Computed values

1. a-InGaZnO4 (cooling rate 3 K/ps), In atom (bonded to 4 O; to 5 O without the defect; 3.85 Å from the defect) at an O vacancy (charge +2; the missing O was bonded to 1 In, 1 Ga and 2 Zn; nearest metals Zn at 2.2 Å, In at 2.5 Å, Ga at 2.7 Å, Zn at 3.0 Å and In at 3.5 Å): HSE06 on r²SCAN geometries (remark: such values missed their lab check, which had only other elements; a learned potential made the glass; includes a lasting rearrangement of the glass) ¹¹⁵In C_Q 237 MHz
2. Si3H8 adsorbed on α-cristobalite SiO2(101) with 4.9 single silanols per nm², coverage 0.61 per nm², intact: RPBE-D3//r²SCAN+rVV10 (remark: the same calculation in r2SCAN+rVV10 missed its lab check) Ead (negative values indicate attraction to the surface) -0.41 eV